Simulation summary

r²SCAN+rVV10 predicts that the PtCoO₂(01-12) [R-3m]/copper scandium oxide (10-10) [P6₃/mmc] interface has a d_min (film–substrate) of 1.94 Å and an interfacial dipole shift of 0.660 eV.
r²SCAN+rVV10 with HSE06 band edges gives a Mo₀.₂₅W₀.₇₅Te₂/hafnium nitride bromide van der Waals heterostructure (remark: this method failed a lab check: barrier for holes) a valence-band offset (HfNBr minus Mo₀.₂₅W₀.₇₅Te₂) of -2.23 eV.
r²SCAN+rVV10 gives a film of scandium(0001) on sodium fluoride (110) an interfacial separation of 2.32 Å.
HSE06 predicts that Ba₃Hf₂O₇ (I4/mmm, tetragonal) has a theoretical band gap of 5.19 eV.
r²SCAN+rVV10 predicts that the tantalum borate (100) [I4₁/amd]/zinc tin phosphide (101) [I-42d] interface has a W_sep of 1.05 J/m2, a d_min (film–substrate) of 2.01 Å and an interfacial dipole shift of 0.426 eV.
r²SCAN+rVV10 gives the tantalum digermanide (10-11) [P6₂22]/yttrium tantalate (001) [P2/c] interface (remark: this method failed a lab check: work of separation) a W_sep of 1.26 J/m2.
r²SCAN+rVV10 with HSE06 band edges gives a MgPSe₃/ZrSeS van der Waals heterostructure (remark: this method failed a lab check: barrier for holes) a valence-band offset (ZrSeS minus MgPSe₃) of 0.368 eV.
r²SCAN+rVV10 with HSE06 band edges predicts that a zinc sulfide (110) [F-43m]/lithium peroxide (0001) [P6₃/mmc] junction, lattice match 2 has a valence-band offset (ZnS minus LiO) of -0.631 eV and a conduction-band offset (ZnS minus LiO) of -1.59 eV.
r2SCAN predicts that D03 Fe₃Ga (Fm-3m, cubic) has a heat of formation of -0.06 eV per atom.
r²SCAN+rVV10 gives P63/m Nb3Te4(10-10) on R-3c LaAlO3(11-20), fit 2 (remark: this method failed a lab check: work of separation) a W_sep of 1.40 J/m2.
r²SCAN+rVV10 gives the silicon triboride (010) [Imma]/bismuth oxyiodide (001) [P4/nmm] interface a W_sep of 0.269 J/m2, a d_min (film–substrate) of 2.91 Å and an interfacial dipole shift of 0.825 eV.
r²SCAN+rVV10 gives the Bi₃Se₄(0001) [R-3m]/calcium fluoride (111) [Fm-3m] interface, lattice match 2 (remark: this method failed a lab check: work of separation) a W_sep of 0.202 J/m2.
r²SCAN+rVV10 with HSE06 band edges gives Pm-3m RbHgF3(100) on Pm-3m RbCaF3(100) a valence-band offset (RbHgF₃ minus RbCaF₃) of 2.36 eV and a conduction-band offset (RbHgF₃ minus RbCaF₃) of -4.14 eV.
r²SCAN+rVV10 gives P6/mmm SrAg5(11-21) on Fd-3m NdMg2(111) a W_sep of 1.85 J/m2, a d_min (film–substrate) of 2.64 Å and a ΔΦ (SrAg₅ relative to NdMg₂) of 0.296 eV.
r²SCAN+rVV10 gives the tin dioxide (101) [P4₂/mnm]/ScAlN₂(100) [Pmc2₁] [wurtzite (11-20)] interface, lattice match 3 a W_sep of 3.22 J/m2, a d_min (film–substrate) of 1.78 Å and an interfacial dipole shift of 0.922 eV.
r²SCAN+rVV10 predicts that the LaMg(111) [Pm-3m]/molybdenum disulfide (0001) [P6₃/mmc] interface has a d_min (film–substrate) of 2.60 Å and an interfacial dipole shift of -1.21 eV.
r²SCAN+rVV10 predicts that the carbon(0001) [P6₃/mmc]/BaPdS₂(110) [Cmcm] interface has a d_min (film–substrate) of 3.25 Å and an interfacial dipole shift of 0.725 eV.
r²SCAN+rVV10 with HSE06 band edges predicts that a barium titanate (11-20) [R3m]/calcium fluoride (110) [Fm-3m] junction, lattice match 2 has a valence-band offset (BaTiO₃ minus CaF₂) of 2.87 eV and a conduction-band offset (BaTiO₃ minus CaF₂) of -2.96 eV.
r²SCAN+rVV10 gives the tantalum disilicide (0001) [P6₄22]/Cu₃Sn(100) [Pmmn] interface a W_sep of 2.98 J/m2, a d_min (film–substrate) of 2.41 Å and a ΔΦ (TaSi₂ relative to Cu₃Sn) of -0.508 eV.
r²SCAN+rVV10 gives the sodium chloride (100) [Fm-3m]/zinc telluride (100) [F-43m] interface a W_sep of 0.238 J/m2, a d_min (film–substrate) of 2.59 Å and an interfacial dipole shift of -1.35 eV.
r²SCAN+rVV10 with HSE06 band edges predicts that Cmce Ba2PdF6(100) on F-43m SiC(100) has a valence-band offset (Ba₂PdF₆ minus SiC) of -1.52 eV and a conduction-band offset (Ba₂PdF₆ minus SiC) of 0.277 eV.
r²SCAN+rVV10 predicts that P63/mmc Nb2GaC(10-10) on Pnnm PtO2(010) has a d_min (film–substrate) of 2.01 Å and an interfacial dipole shift of -3.01 eV.
r²SCAN+rVV10 with HSE06 band edges predicts that Pm-3n W(111) on P-1 Fe3Al2Si3(001) (remark: this method failed a lab check: a barrier's change between two metals on one substrate) has an electron barrier height of 0.812 eV and a hole barrier height of 0.193 eV.
r²SCAN+rVV10 gives a film of cobalt(0001) on lithium oxide (110) an interfacial separation of 2.21 Å.